Calculated properties

| crystal | symmetry | case | functional | remark | WF [eV] |
|---|---|---|---|---|---|
| hexagonal La3AgAl3Ge2(10-10) surface | P-62m | 18.9 Å thick film | HSE06 hybrid DFT | - | 2.39 |
| orthorhombic Pd5Ag(010) surface | Cmmm | 17.6 Å thick film | HSE06 hybrid DFT | - | 5.10 |
| NbMo2Se6 | - | neutral Se vacancy (next to 3 Mo) in a sheet, 27-atom cell | r²SCAN+D3(BJ) | doubtful | 5.45 |
| MnRh2Ga | Fm-3m | (110) surface, 10.6 Å film | DFT-LDA | - | 4.78 |
| orthorhombic V5Si(010) surface | Cmmm | 6.1 Å thick film | optB88-vdW | - | 4.74 |
| tetragonal Hf4ZrC5(110) surface | I4/m | 5.2 Å thick film | DFT (PBEsol) | - | 3.73 |
| tetragonal TiAu2(101) surface | I4/mmm | 9.5 Å thick film | vdW-DF2 | doubtful | 4.78 |
| tetragonal Y4Au3Zn(110) surface | P4/mmm | 10.1 Å thick film | vdW-DF-cx | - | 2.84 |
| Zr2Ni2Sn | P42/mnm | (100) surface, 3.5 Å film | r2SCAN meta-GGA | - | 3.72 |
| monoclinic Pt4Cu3Al(100) surface | C2/m | 7.9 Å thick film | r2SCAN meta-GGA | - | 5.03 |
| monoclinic PtPd6Ag2(100) surface | C2/m | 12.4 Å thick film | r2SCAN meta-GGA | - | 4.71 |
| Y2RhSi2 | C2/m | (010) surface, 8.3 Å film | HSE06 hybrid DFT | - | 3.82 |
| Ca3Pd | - | slab cut parallel to the (010) plane, approximately 10 Å thick, with La on the outermost Ca sites | r2SCAN meta-GGA | - | 2.65 |
| HfCoAl2 | - | slab cut parallel to the (001) plane, ~13 Å thick, indexed on the ordered crystal's axes | DFT-LDA | - | 4.14 |
| trigonal HfZr2C3(10-10) surface | P-3m1 | 14.2 Å thick film | r²SCAN+rVV10+SOC | - | 3.65 |
| tetragonal CaMg5Y4(101) surface | P4/mmm | 11.1 Å thick film | DFT (PBEsol) | - | 3.14 |